First-principles data

PrLi2In in Fm-3m / r²SCAN / formation enthalpy: -0.4 eV atom⁻¹
Sr3MoO6 in #14, +2% biaxial strain parallel to (100) / r²SCAN / lattice parameter along the a axis: 5.791 Å / cell parameter along the b axis: 6.200 Å / c-axis length: 10.38 Å / mass density: 5.009 g/cm^3 / average nearest-neighbor distance ⟨d_NN⟩: 2.097 Å / shortest O–neighbor distance in the first coordination shell: 1.932 Å
C10H8N2O2Te in #2 / optB88-vdW / CBM effective mass: 3.78 m_e
TiV3Mo8 in P-4m2 / PBEsol+DMFT / maximum PM-phase persistent d-shell moment: 0.914 Bohr magnetons / largest unscreened (instantaneous) d-shell local moment: 2.145 Bohr magnetons / quasiparticle mass enhancement: 1.420